Computed values

At the HISS level, a Si dangling bond (backed by three Si, a model of the Pb1 centre) with P in place of the Si near the interface of SiO2 on a Si(001) substrate (z = 0.7 Å into Si, with z = 0 at interface 2) (remark: one site in one model; shallow levels aren't counted) shows a Fermi-level-independent charge state within the band gap of Si of 0.00 e. At the HISS level, interstitial H near the interface of HfO2/SiO2 on Si(110) (1.7 Å into the amorphous HfO2 from interface 3, the second interface of SiO2 with HfO2, bonded to 1 O at charge +1, bonded to 2 Hf at charge -1) (remark: one site in one model; shallow levels aren't counted) shows a Fermi-level-independent charge state within the band gap of Si of 1 e. At the DFT-r2SCAN level, a •N=Si2 center near the interface of Si3N4 on Si(001) (depth in a-Si3N4 = 0.6 Å, relative to interface 2) (remark: one site in one model; shallow levels aren't counted) shows a Fermi-level-independent charge state within the band gap of Si of -1 e.